{"compound": "tetragonal AgCu2Ni3Sn2", "space_group": "P-4m2", "system": "Ag-site Pt, 1 in every 4 substituted", "method": "HSE06", "remark": "doubtful: it relaxed to a cell whose proportions differ from the given one's by over 8%", "density of states within about 0.4 eV of the Fermi level [states/eV per atom]": 0.349}
{"compound": "hexagonal HfMoNi6", "space_group": "P-6m2", "system": "Ni-site Mn (site 1 of 2), 1 in every 18 substituted", "method": "vdW-DF-cx", "density of states within about 0.4 eV of the Fermi level [states/eV per atom]": 0.777}